First-principles data

Zn (zinc), (10$\bar{1}$0)-oriented film, about 11 Å thick, with Pb for the outermost Zn by MS2 => N(E) within ~0.2 eV of E$_{F}$ 0.333 states/eV per atom
CdMnSeTe (space group R3m), (11-20) surface, 4.4 Å film by DFT-PBE (remark: not the ground state) => ionization potential 4.66 eV
TiSnS$_{4}$ (space group No. 10) by optB88-vdW => N(E) within ~0.4 eV of E$_{F}$ 0.203 states/eV per atom
Hf2Pd (space group I4/mmm), (100) surface, 8.2 Å film by CHGNet 0.3.0 (machine-learned potential) => specific surface energy 1.51 J/m2